| formula | case | theory | remark | result |
|---|---|---|---|---|
| bilayer of α-In2Se3-type In2S3 (fourfold side down) on α-In2Se3-type In2S3 (fourfold side up) with its upper layer shifted 5/12 of the cell's long diagonal from AcBbA AbBcA stacking | at +4% biaxial strain, sites lettered from the bottom, anions in capitals, AcBbA BcCaB is at 1/3 | r2SCAN+rVV10 | not checked against measurements | total energy with respect to the AcBbA BcCaB configuration 14.57 meV per unit cell; vertical separation between the closest atomic planes of neighboring layers 3.000 Å; change in electrostatic potential from the bottom vacuum to the top vacuum 50.0 mV |
| bilayer of α-In2Se3-type Al2Se3 (fourfold side down) on α-In2Se3-type Al2Se3 (fourfold side up) in AcBbA AbBcA stacking | stacking order: bottom → top, anions: uppercase | HSE06-D3(BJ) on r2SCAN+rVV10 geometries | not checked against measurements; sensitive to the layer spacing, which this method didn't relax | total energy with respect to the AcBbA BcCaB configuration 100.91 meV per unit cell |